{"compound": "GaN", "system": "S_N–O_N pair, net spin 1 μB at charge +1 and 0 μB at charge 0", "method": "HSE06", "remark": "one charge is never the lowest (negative U); the pair isn't bound at some charges", "generalised configuration coordinate offset ΔQ between the +1 and 0 charge states [amu^½ Å]": 4.47, "largest single-atom relaxation between charge states +1 and 0 [Å]": 0.70}
{"compound": "4H-CSi", "system": "V_Si–As_Si pair, on the hexagonal site of Si and the quasi-cubic site of Si, net spin 3 μB at charge 0 and 2 μB at charge -1, in a metastable form at charge -1", "method": "HISS", "remark": "the same atoms are lower as another defect; the spin is unsure", "generalised configuration coordinate offset ΔQ between the 0 and -1 charge states [amu^½ Å]": 0.89, "largest single-atom relaxation between charge states 0 and -1 [Å]": 0.09}